DFT results

| Formula | Space group | Case | experimental value | Method | Result |
|---|---|---|---|---|---|
| EuCa₆ | R3̄, No. 148 | - | - | PBEsol | volume 39.9 Å³/atom |
| PbSnSSe | Pmm2 | - | - | rVV10 | conduction-band effective mass 0.13 m_e |
| KLu₂NbO₆ | P2₁/c, No. 14 | - | - | PBEsol | conduction-band effective mass 1.30 m_e |
| anti-ReO3 Cu₃N | - | +3.6% [001]/[110] shear strain | unstrained Cu3N (anti-ReO3, Pm-3m): optical gap = 1.92 eV (UV-vis absorption) | M06 | calculated VBM–CBM gap 1.78 eV |